SiO2: α-quartz with 1 Al, 1 C and 3 H added, and 2 Si removed, in charge state −1, structure 15093f | PBEsol | net change in energy since the start: 0.17 eV
HfO2: polar orthorhombic HfO2 with 1 N and 3 H added, and 1 O removed, in charge state −1, structure 2386d2 | PBEsol | net change in energy since the start: -0.97 eV
Si: the Si(001) surface with 1 B, 2 Cl and 1 H added, structure e759a8 | PBEsol | net change in energy since the start: 0.15 eV
SiC: 4H-SiC with 1 C and 1 N added, and 2 Si removed, structure 91e0d0 | r2SCAN | net change in energy since the start: -0.76 eV
Al2O3: the α-Al2O3(0001) surface with 2 Al and 2 F added, and 1 O removed, structure e4b0b9 | PBEsol | net change in energy since the start: -0.04 eV
TiN: the TiN(001) surface with 1 O and 2 H added, and 1 Ti removed, structure 2bd956 | PBEsol | net change in energy since the start: -1.64 eV
InP: InP with 2 N added, and 2 In and 1 P removed, structure 324a20 | PBEsol | net change in energy since the start: -1.99 eV
GaN: GaN with 1 C, 1 Ga and 1 O added, and 2 N removed, in charge state +1, structure 695c31 | r2SCAN | net change in energy since the start: -0.52 eV
Ru: the Ru(0001) surface with 1 C and 3 O added, structure 1c3e4f | PBEsol | net change in energy since the start: -0.41 eV